First-principles data

Within optB88-vdW, rutile-type ZrO2 in P42/mnm (remark: doubtful: it includes the strain energy of another functional's geometry) is found to have a relative energy (fluorite-type polymorph taken as zero) of 6.47 meV per atom.
Within DFT (r2SCAN), anatase HfO₂ (remark: doubtful) is found to have a relative energy (fluorite-type polymorph taken as zero) of -53.95 meV per atom.